Computed values

Q: What does SCAN+rVV10 give for the (0001) surface of Ba4Au3 in R-3m (9.1 Å film) (remark: doubtful: it includes the strain energy of another functional's geometry)?
A: The γ_surf is 0.43 J/m2.

Task: estimate the DFT (PBEsol) result for a (100)-oriented surface of rubidium copper chloride RbCuCl3 in I4/mcm (t_film = 10.5 Å).
Answer: γ_surf 0.13 J/m2

Task: estimate the PET-MAD-S 1.6 (machine-learned potential) result for the CuIn2AsSe2(100) surface in I-4m2 (t_film = 6.3 Å).
Answer: γ_surf 0.57 J/m2

Q: What does hybrid DFT (HSE06) give for the (110) surface of ZrTi2Nb2N5 in I4mm (4.4 Å film) (remark: doubtful: it includes the strain energy of another functional's geometry)?
A: The γ_surf is 1.35 J/m2.